We ran MACE-MPA-0 (machine-learned potential) on Sr3Ca3HfO8 (space group C2/m) and found that its arithmetic mean of the Voigt and Reuss shear moduli is 59.05 GPa, its VRH-averaged elastic modulus E is 145.8 GPa, its highest zone-center phonon frequency of the computed cell is 571.3 1/cm, its Sr6HfO8–Ca6HfO8 mixing energy (Fm-3m endmembers as reference) is 29.06 meV per atom, its Poisson's ratio (Hill) is 0.235 and its longitudinal wave velocity of the polycrystalline aggregate is 6.027 km s⁻¹.

When substitutional Te on the Ca site in cubic calcium fluoride (1/8 substitution) is calculated with DFT (r2SCAN), the total spin magnetic moment of the cell is 2 μB and the largest local magnetic moment (spin contribution) is 0.649 μB.

We ran HISS on the (10-10) surface of Zr2Fe3Si (space group P63/mmc) (8.5 Å film) and found that its density of states N(E) averaged over approximately E_F ± 0.2 eV is 0.382 states/eV per atom, its degree of spin polarisation around E_F is -8.10 % and its largest local magnetic moment (spin contribution) is 3.257 μB.

We ran DFT (r2SCAN) on BaAgSF(100) (space group P4/nmm) (4.2 Å thick layer) and found that its surface energy is 0.65 J/m².

When S substituting for P (site 2 of 2) in Ga6P5As (space group P31m) (1 in 15) is calculated with DFT (r2SCAN), the theoretical largest energy gap near the Fermi level is 1.357 eV and the theoretical E_LUMO − E_HOMO is 0.000 eV.

We ran DFT (PBEsol) on Mg4Zr4ZnCd (space group Cmmm) and found that its cell volume per atom is 20.7 Å^3/atom.

When La4Sn2O (space group I4/mmm) is calculated with hybrid DFT (HSE06), the density of states N(E) averaged over approximately E_F ± 0.2 eV is 1.003 states/eV per atom.

We ran DFT (r2SCAN) on the (001) surface of TiFeP (space group Pnma) (13.4 Å film) (remark: doubtful) and found that its density of states N(E) averaged over approximately E_F ± 0.2 eV is 0.490 states/eV per atom, its degree of spin polarisation around E_F is 9.18 % and its largest local magnetic moment (spin contribution) is 2.627 μB.

When Au2Ag (space group Cmcm) is calculated with EAM (force field), the cell volume per atom is 16.8 Å^3/atom.

When a neutral Ti antisite on the Al site in Ti3Cu2Al (space group P4/mmm) (simulation box of 24 atoms) is calculated with DFT-LDA, the density of states N(E) averaged over approximately E_F ± 0.4 eV is 1.146 states/eV per atom.

We ran DFT (PBEsol) on FeCuAl (space group P4/nmm) and found that its cell volume per atom is 11.9 Å^3/atom.

We ran DFT (r2SCAN) on Mn substituting for Ru in RuAl2 (space group Fddd) (12.5% Mn) and found that its a-axis lattice constant is 4.701 angstrom, its unit-cell parameter b is 7.984 angstrom, its c is 8.783 angstrom, its mean dopant-site bond length (CN = 10) is 2.637 angstrom and its volume change per atom is -0.054 %.

We ran OFR2 on CsAuTeSe2(001) (space group C2/c) (14.5 Å thick layer) and found that its valence band maximum below the vacuum level is 4.71 eV.

When Ni6Ge2Si (space group P-62m) is calculated with hybrid DFT (HSE06), the density of states N(E) averaged over approximately E_F ± 0.2 eV is 0.235 states/eV per atom.

When MgSnSi2O6 (space group C2/c) is calculated with rev-vdW-DF2 (remark: doubtful: it includes the strain energy of another functional's geometry), the formation enthalpy is -2.60 eV/atom.

When substitutional Sn on the Ag site in gamma-CuTi-type TiAg (1/16 substitution) is calculated with DFT (PBEsol), the density of states N(E) averaged over approximately E_F ± 0.4 eV is 0.606 states/eV per atom.